{"compound": "hydrogen interstitial (H_i) in amorphous In-Sn oxide with In:Sn = 5:1", "system": "charge -1, with H bonded to In at 1.93 Å, In at 2.15 Å, and 2.59 Å from the nearest O", "method": "r²SCAN", "remark": "a learned potential made the glass; this method's wavenumbers just missed their lab check", "highest harmonic vibrational frequency of H [cm-1]": 1220, "H Bader charge [e]": -0.50}
{"compound": "H_O in a-InAlO (In:Al = 2:1)", "system": "charge -1, with H bonded to In at 1.78 Å, and 2.73 Å from the nearest O", "method": "r²SCAN", "remark": "a learned potential made the glass; this method's wavenumbers just missed their lab check", "highest harmonic vibrational frequency of H [cm-1]": 1539, "H Bader charge [e]": -0.44}